the gas-phase dissociative ionization e⁻ + NiCl(NH2) → Ni(NH2)⁺ + Cl + 2 e⁻ was studied in r2SCAN-D4//ωB97X-D3(BJ) (remark: not checked against measurements), where its 0 K thermochemical limit for the reaction equals 12.02 eV.
breakdown of Mo(C6H6)2 already adsorbed on molybdenum (110) into Mo(C6H6)* and C6H6* was studied in rev-vdW-DF2 (remark: this method puts whole depositions too far uphill), where its surface reaction energy ΔE, each adsorbate in its own cell equals -3.40 eV.
An O atom (bonded to 2 In, 1 Ga and 1 Zn at 1.84 to 2.28 Å) in amorphous In-Ga-Zn oxide (In:Ga:Zn = 5:1:3) (defect-free, quenched sample 1) was studied in r2SCAN meta-GGA (remark: such values missed their lab check; a learned potential made the glass), where its ¹⁷O NMR quadrupolar coupling parameter C_Q equals 1.86 MHz and its EFG asymmetry parameter η equals 0.74.
the gas-phase reaction CrOBr2⁻ → CrBr2 + O⁻ was studied in ωB97M-V//ωB97X-D3(BJ) (remark: not checked against measurements; unsure, as CCSD(T) disagrees), where its reaction energy for dissociation at 0 K equals 6.05 eV.
Within PBE0-D3(BJ), the gas-phase reaction ZrH4 + H2S → ZrH3(SH) + H2 (remark: not checked against measurements; the reactants first form a complex; the barrier from the reactants' complex may be much higher) is found to have an enthalpy of activation, ΔH‡, at T = 298 K for a single step, with separated reactants as the zero of enthalpy of -37.9 kJ mol⁻¹ and an entropy of the transition state relative to the separated reactants at 298 K and 1 bar, single step of -112 J/(mol K).
The C_Al defect in alpha-aluminum(III) oxide (space group R-3c) (charge -1, atom: C with 3 O at 1.50 Å and 1 Al at 2.10 Å, part of the defect) was studied in HSE06 ΔSCF on r2SCAN geometries (remark: such values missed their lab check), where its C 1s binding energy minus that of carbon substituting for aluminum in charge state +1 equals -4.89 eV.
Within RPBE//r2SCAN+rVV10, trimethylamine adsorbed on pristine Cu(111) (in-plane cell area 0.88 nm²) (remark: not checked against measurements) is found to have an adsorption energy for molecular (undissociated) adsorption, negative if favourable of 0.23 eV.
The etch step *OH + *OH → *O + H2O(g) (H2O forming from OH and a neighbouring OH; once the site has reacted with 2 HF) on bare MgO(100) (1.41 nm² cell) was studied in r2SCAN+rVV10 (remark: the saddle covers only a later part of the step), where its out-of-plane dipole change per cell at the transition state (relative to the surface before reaction, positive outwards) equals 0.08 e Å.